PET-OMAD-S (machine-learned potential) predicts that rhombohedral Ti2V3W (R-3m, #166) has a volume of 14.9 Å3/atom.